Task: estimate the r2SCAN+rVV10 result for the band of the symmetric C-H stretch of CH3 bonded to N (2 modes per cell) at the reacting site before the step O-Hf(C5H5)(NMe2)(OH)* + H2O → O-Hf(C5H5)(OH)2* + HNMe2 (earlier: HfCp(NMe2)3 binds at O-H and loses NMe2 as HNMe2, then H2O replaces the grafted group's NMe2 with OH, releasing HNMe2) on α-cristobalite SiO2(101) slab bearing 4.9 single silanols (≡Si-OH) per square nanometer of surface (simulation cell of 1.6 nm²) (remark: such values missed their lab check in r2SCAN+rVV10).
Answer: harmonic wavenumber (intensity-weighted mean) 2948 cm-1, anharmonic wavenumber (Morse estimate) 2819 cm-1 and harmonic wavenumber with D in place of H 2118 cm-1